Computed values

| crystal | case | theory | remark | binding energy (positive if bound) relative to interstitial H 4.3 Å into the β-Ga2O3 (Fermi level at mid-gap of β-Ga2O3) [eV] | binding energy (positive if bound) relative to interstitial H 4.3 Å into the β-Ga2O3 (Fermi level at the CBM of β-Ga2O3) [eV] |
|---|---|---|---|---|---|
| N on O's site with added H near the interface of amorphous Al2O3 on β-Ga2O3(-201) | 1.1 Å from interface 1 on the β-Ga₂O₃ side | HSE06 | one site in one model; not checked against measurements | 1.03 | 1.89 |